Calculated properties

When monoclinic N₄Nb₃Ta in #5 (+2.25% shear strain between [100] and [001]) is calculated with PBEsol, the mean distance to the nearest neighbour is 2.202 Å, the shortest distance from Ta to its first shell of neighbours is 2.200 Å and the longest distance from Ta to its first shell of neighbours is 2.244 Å.